DFT results

Compound  System  Functional  Remark  QCC C_Q for In-115 [MHz]  Quadrupolar asymmetry
amorphous phase of InGaZnO4 (270 K/ps quench)  In atom (bonded to 6 O at 2.11 to 2.39 Å), defect-free, quenched sample 3  r²SCAN  such values missed their lab check, which had only other elements; a learned potential made the glass  -227  0.79